Calculated properties

formula & case & theory & remark & result \\
\hline
V_O near the a-Al$_{2}$O$_{3}$/a-InGa$_{3}$Zn$_{2}$O$_{8}$ interface & site in the amorphous Al$_{2}$O$_{3}$ film, 0.4 Å off interface 2, bonds to 2 aluminum, 1 gallium and 1 indium & TASK & one site in one model; one charge is only metastable; includes a wider rearrangement of the stack; not converged with the cell's size; a lower structure may be missing; the same calculation in HSE06 missed its lab check & thermodynamic charge-state transition energy (+2/+1) measured from the valence band top of amorphous InGa$_{3}$Zn$_{2}$O$_{8}$ 3.63 eV \\
V_O near the a-HfO$_{2}$/a-InGa$_{3}$Zn$_{2}$O$_{8}$ interface & site in the amorphous InGa$_{3}$Zn$_{2}$O$_{8}$ film, 0.7 Å off interface 2, bonds to 1 gallium, 1 hafnium and 1 zinc & TASK & one site in one model; one charge is only metastable; the glass itself may hold the carrier; not converged with the cell's size; a lower structure may be missing; the same calculation in HSE06 missed its lab check & thermodynamic charge-state transition energy (+2/+1) measured from the valence band top of amorphous InGa$_{3}$Zn$_{2}$O$_{8}$ 3.66 eV; thermodynamic charge-state transition energy (+2/0) measured from the valence band top of amorphous InGa$_{3}$Zn$_{2}$O$_{8}$ 2.87 eV \\